Simulation summary

La3Cr4AmO12 in Pm was studied in r²SCAN+U, where its closest Cr–O contact distance equals 1.97 Å, its closest Am–O contact distance equals 2.36 Å and its closest La–O contact distance equals 2.42 Å.
Within r²SCAN, LiMnNiGe in F-43m is found to have a closest Li–Ge contact distance of 2.52 Å, a closest Li–Mn contact distance of 2.52 Å and a closest Mn–Ni contact distance of 2.52 Å.
Within r²SCAN, MgMnRh2C in P4/mmm is found to have a closest Mn–C contact distance of 1.98 Å, a closest Rh–C contact distance of 2.03 Å and a closest Mg–Rh contact distance of 2.83 Å.
BeNiGe2O6 in C2/c was studied in r²SCAN+U, where its closest Be–O contact distance equals 1.64 Å, its closest Ge–O contact distance equals 1.73 Å and its closest Ni–O contact distance equals 2.03 Å.
Sc2ZnGa9 in P4/mmm was studied in r²SCAN, where its shortest Ga–Ga distance equals 2.83 Å, its closest Zn–Ga contact distance equals 2.83 Å and its closest Sc–Ga contact distance equals 2.87 Å.
Ta3VFe2 in P4/mmm was studied in r²SCAN, where its closest Ta–Fe contact distance equals 2.64 Å and its closest Ta–V contact distance equals 2.72 Å.
FeNi4Pt4 in I4/mmm was studied in r²SCAN, where its shortest Ni–Ni distance equals 2.53 Å and its closest Fe–Pt contact distance equals 2.63 Å.
Sr3Ca5Mn7FeO24 in Cm was studied in r²SCAN+U, where its closest Mn–O contact distance equals 1.87 Å, its closest Fe–O contact distance equals 1.89 Å, its closest Ca–O contact distance equals 2.34 Å and its closest Sr–O contact distance equals 2.44 Å.
CsLuP2O7 in P21/c was studied in r²SCAN, where its closest P–O contact distance equals 1.50 Å, its closest Lu–O contact distance equals 2.16 Å and its closest Cs–O contact distance equals 3.08 Å.
Within r²SCAN, FeGe2 in Fm-3m is found to have a closest Fe–Ge contact distance of 2.50 Å.
C12H8Ag2N8O6 in C2/c was studied in r²SCAN+rVV10, where its closest C–H contact distance equals 1.08 Å, its closest O–N contact distance equals 1.25 Å, its shortest N–N distance equals 1.32 Å, its closest C–N contact distance equals 1.33 Å and its closest Ag–N contact distance equals 2.22 Å.
MgMnPtO6 in P-31c was studied in r²SCAN, where its closest Mn–O contact distance equals 1.90 Å, its closest Pt–O contact distance equals 1.97 Å and its closest Mg–O contact distance equals 1.99 Å.
Na2Cu(CO3)(SO4) in P2_1/m was studied in r²SCAN+U, where its closest C–O contact distance equals 1.24 Å, its closest S–O contact distance equals 1.46 Å, its closest Cu–O contact distance equals 1.98 Å and its closest Na–O contact distance equals 2.29 Å.
C28H34CoN4O12 in P-1 was studied in r²SCAN+rVV10, where its closest H–O contact distance equals 0.97 Å, its closest N–H contact distance equals 1.01 Å, its closest H–C contact distance equals 1.08 Å, its closest C–O contact distance equals 1.24 Å, its closest N–C contact distance equals 1.33 Å and its shortest C–C distance equals 1.38 Å.
CaAu2Ge2 in I4/mmm was studied in r²SCAN, where its closest Au–Ge contact distance equals 2.69 Å and its closest Ca–Au contact distance equals 3.21 Å.
YbCo5P3 in Pnma was studied in r²SCAN, where its closest Co–P contact distance equals 2.14 Å and its closest Yb–P contact distance equals 2.73 Å.